DFT results

- tetragonal AgMnOTe (P4/nmm): r²SCAN absorption of a small sphere in water (400 to 700 nm) 11 μm²/μm³, absorption of a small sphere in water (700 to 1350 nm) 20 μm²/μm³